r²SCAN run on amorphous Si0.51Al0.49O0.753N0.668 (remark: a learned potential made the glass) finished: dielectric constant κ (static) = 8.341
r²SCAN run on amorphous Sc40O60 (remark: a learned potential made the glass) finished: static permittivity relative to vacuum, εr(ω → 0) = 20.23, high-frequency dielectric constant = 4.37
r²SCAN run on amorphous 87.6HfO2–8.4Nb2O5–3.9Al2O3 (mol%) (remark: a learned potential made the glass) finished: dielectric constant κ (static) = 19.054
r²SCAN run on amorphous Si73Ca15Al12 oxynitride with 69% N (remark: a learned potential made the glass) finished: dielectric constant κ (static) = 8.833
r²SCAN run on amorphous C50Si50 at 2.539 g/cm³ (remark: a learned potential made the glass) finished: dielectric constant κ (static) = 12.611
r²SCAN run on amorphous 79SiO2–18.5GeO2–2.6Al2O3 (mol%) (remark: a learned potential made the glass) finished: dielectric constant κ (static) = 4.273
r²SCAN run on amorphous Ge12Si9S79 (remark: a learned potential made the glass) finished: dielectric constant κ (static) = 4.972
r²SCAN run on amorphous Sb33Ge10Se57 (remark: a learned potential made the glass) finished: dielectric constant κ (static) = 22.587
r²SCAN run on amorphous 63HfO2–23.3Al2O3–13.7La2O3 (mol%) (remark: a learned potential made the glass) finished: dielectric constant κ (static) = 18.434
r²SCAN run on amorphous Al0.54B0.26Si0.2O1.483N0.078 (remark: a learned potential made the glass) finished: dielectric constant κ (static) = 6.128
r²SCAN run on amorphous 77.3SnO2–12.9In2O3–9.8Ga2O3 (mol%) (remark: a learned potential made the glass) finished: dielectric constant κ (static) = 14.721
r²SCAN run on amorphous 25Ta2O5–22.1La2O3–39.7TiO2–13.2SiO2 (mol%) (remark: a learned potential made the glass) finished: dielectric constant κ (static) = 20.401
r²SCAN run on amorphous H38N32Si30 (2.031 g/cm3) (remark: a learned potential made the glass) finished: dielectric constant κ (static) = 5.375
r²SCAN run on amorphous 47.3Al2O3–45TiO2–7.8La2O3 (mol%) (remark: a learned potential made the glass) finished: dielectric constant κ (static) = 16.177
r²SCAN run on amorphous 46.5ZrO2–37.2HfO2–16.3Al2O3 (mol%) (remark: a learned potential made the glass) finished: dielectric constant κ (static) = 18.692
r²SCAN run on amorphous 41.5Al2O3–21.1Y2O3–29.3HfO2–8.1TiO2 (mol%) (remark: a learned potential made the glass) finished: dielectric constant κ (static) = 15.666
r²SCAN run on amorphous 72.4Y2O3–15.5HfO2–12.1TiO2 (mol%) (remark: a learned potential made the glass) finished: dielectric constant κ (static) = 19.836
r²SCAN run on amorphous Si68Sr32 oxynitride with 68% N (remark: a learned potential made the glass) finished: dielectric constant κ (static) = 9.916
r²SCAN run on amorphous 53SiO2–32GeO2–15CaO (mol%) (remark: a learned potential made the glass) finished: dielectric constant κ (static) = 5.727
r²SCAN run on amorphous Ge34As33Se33 (remark: a learned potential made the glass) finished: dielectric constant κ (static) = 16.580
r²SCAN run on amorphous In84Sn11Al5 oxide (remark: a learned potential made the glass) finished: dielectric constant κ (static) = 15.297
r²SCAN run on amorphous 78.8HfO2–21.2Nb2O5 (mol%) (remark: a learned potential made the glass) finished: dielectric constant κ (static) = 21.015
r²SCAN run on amorphous 80.6HfO2–14.7ZrO2–4.7Ta2O5 (mol%) (remark: a learned potential made the glass) finished: dielectric constant κ (static) = 19.403
r²SCAN run on amorphous 96.4SiO2–3.6Y2O3 (mol%) (remark: a learned potential made the glass) finished: dielectric constant κ (static) = 4.334